Simulation summary

DFT-PBEsol run on AlGaO3 (space group R3c) finished: energy relative to the R32 order with 71% unlike pairs = -9.412 meV/atom
optB88-vdW run on GaO3Y (space group R-3), R-3-ordered, unlike-pair fraction 71% (remark: doubtful: it includes the strain energy of another functional's geometry) finished: energy relative to the R32 order with 71% unlike pairs = -44.43 meV/atom